Computed values

* orthorhombic ordered W<sub>3</sub>Se<sub>1.5</sub>S<sub>0.5</sub> (#38): optB88-vdW (remark: doubtful: it includes the strain energy of another functional's geometry) ΔH<sub>mix</sub> relative to W<sub>3</sub>S<sub>2</sub> (I4/mmm) and W<sub>3</sub>Se<sub>2</sub> (I4/mmm) 32.23 meV atom⁻¹